First-principles data

DD-r²SCAN + one-dimensional multiphonon theory with HSE06 coupling gives copper incorporated on the aluminum sublattice in alpha-Al2O3 (μ_tot(q = +1) = 1 μB, μ_tot(q = 0) = 2 μB) (remark: other routes probably dominate; such values missed their lab check badly, and real capture can be far faster) a σ_p (direct multiphonon, 300 K, q = 0) of 2e-18 cm².
HISS + one-dimensional multiphonon theory with HSE06 coupling gives a pair made of boron incorporated on the carbon sublattice and the carbon vacancy in 4H-SiC (both defects at cubic (k) sites of the C sublattice, net magnetic moment 1 μB when the charge is 0 and 0 μB when it is -1) (remark: such values missed their lab check badly, and real capture can be far faster) an electron capture cross section by direct multiphonon emission at 300 K for the defect in charge state 0 of 1.3e-17 cm².
HISS + one-dimensional multiphonon theory with HSE06 coupling gives Nb on Hf's site next to interstitial H in monoclinic HfO2 (P21/c) (net spin 0 μB at charge 0 and 1 μB at charge -1) (remark: such values missed their lab check badly, and real capture can be far faster) an electron capture cross section by direct multiphonon emission at 300 K for the defect in charge state 0 of 1.4e-16 cm².
HSE06 + one-dimensional multiphonon theory predicts that sulfur incorporated on the oxygen sublattice in HfZrO4 (No. 7) (2Hf+1Zr-coordinated O site (mean 2.11 Å), net spin polarization 1 μB in the +3 charge state and 0 μB in the +2 charge state, +3 state taken in its metastable configuration) (remark: one charge is never the lowest (negative U); the host also self-traps holes; such values missed their lab check badly, and real capture can be far faster) has a σ_p (direct multiphonon, 300 K, q = +2) of 2.7e-19 cm², a σ_p (direct multiphonon, 150 K, q = +2) of 1.6e-20 cm², a σ_p (direct multiphonon, 450 K, q = +2) of 1.1e-18 cm², a direct multiphonon hole capture coefficient at 300 K for the defect in charge state +2 of 2e-12 cm³/s and a local Arrhenius activation energy of the cross-section for capturing a hole at charge +2, near 300 K of 0.10 eV.
HSE06 + one-dimensional multiphonon theory predicts that a pair made of titanium incorporated on the silicon sublattice and hydrogen in an interstitial position in beta-Si3N4 (No. 176) (N↑ − N↓ equivalent to 1 μB at q = 0 and 0 μB at q = -1, higher-lying local minimum at q = -1) (remark: a lower electronic state was found; such values missed their lab check badly, and real capture can be far faster) has an electron capture cross section by direct multiphonon emission at 300 K for the defect in charge state 0 of 1.2e-14 cm², an electron capture cross section by direct multiphonon emission at 150 K for the defect in charge state 0 of 1.8e-14 cm², an electron capture cross section by direct multiphonon emission at 450 K for the defect in charge state 0 of 9.2e-15 cm², a direct multiphonon electron capture coefficient at 300 K for the defect in charge state 0 of 1.7e-07 cm³/s and an E_σ for electron capture near 300 K, initial charge state q = 0 of -0.02 eV.
HISS + one-dimensional multiphonon theory with HSE06 coupling gives a pair made of phosphorus incorporated on the silicon sublattice and the oxygen self-interstitial in alpha-quartz SiO2 (No. 154) (N↑ − N↓ equivalent to 0 μB at q = +1 and 1 μB at q = 0, higher-lying local minimum at q = 0) (remark: a lower electronic state was found; one vibration describes it poorly; from an extrapolated curve; such values missed their lab check badly, and real capture can be far faster) an electron capture cross section by direct multiphonon emission at 300 K for the defect in charge state +1 of 1.9e-14 cm².
DD-r²SCAN + one-dimensional multiphonon theory with HSE06 coupling predicts that a pair made of carbon at a substitutional site and fluorine in an interstitial position in Si (N↑ − N↓ equivalent to 1 μB at q = 0 and 0 μB at q = -1, higher-lying local minimum at q = -1) (remark: one charge is never the lowest (negative U); one charge would lose its carrier to a band; such values missed their lab check badly, and real capture can be far faster) has an electron capture cross section by direct multiphonon emission at 300 K for the defect in charge state 0 of 6.2e-16 cm².
HSE06 + one-dimensional multiphonon theory predicts that O on As's site next to a vacancy of Ga in zinc-blende GaAs (F-43m) (net spin 1 μB at charge -1 and 0 μB at charge -2) (remark: other routes probably dominate; such values missed their lab check badly, and real capture can be far faster) has an electron capture cross section by direct multiphonon emission at 300 K for the defect in charge state -1 of 5.3e-22 cm², an electron capture cross section by direct multiphonon emission at 450 K for the defect in charge state -1 of 1.2e-20 cm², a direct multiphonon electron capture coefficient at 300 K for the defect in charge state -1 of 2.5e-14 cm³/s and an E_σ for electron capture near 300 K, initial charge state q = -1 of 0.23 eV.
r²SCAN + one-dimensional multiphonon theory with HSE06 coupling predicts that a pair made of silicon incorporated on the gallium sublattice and the gallium vacancy in monoclinic InGaZnO4 (No. 10) (cation-ordered structure, total magnetic moment 1 μB for q = -1 and 0 μB for q = -2, metastable configuration at q = -1) (remark: one charge is never the lowest (negative U); from an extrapolated curve; near or past the s-wave limit, so it only shows fast capture; depends on where the coupling is taken; such values missed their lab check badly, and real capture can be far faster) has a σ_p (direct multiphonon, 300 K, q = -2) of 7.5e-14 cm².